Formula & Symmetry & System & Method & Result & experimental value \\
\hline
CsMg4PAs2 & P4/mmm & ε_biax = +2% in the (100) plane & DFT-PBEsol & computed minimum direct band gap 1.232 eV & - \\
3R-WS2 & R3m & +2.4% shear strain between [11-20] and [1-100] & HSE06+D3 & computed minimum direct band gap 2.400 eV; energy difference ΔE with respect to the unstrained lattice 3.090 meV atom⁻¹; shear component of the stress tensor 2.462 GPa & unstrained WS2 (3R, R3m): smallest direct gap 2.06 eV (77 K, A exciton transition energy, exciton binding not added) \\